Simulation summary

At the r2SCAN level, Mo4Nb2W(100) (space group No. 42) (slab thickness = 7.9 Å) shows an electronic density of states near the Fermi level (within about 0.2 eV) of 0.839 states/eV per atom.
According to BEEF-vdW, Hf4RhPd (space group Cmmm) has an electronic density of states near the Fermi level (within about 0.2 eV) of 0.635 states/eV per atom.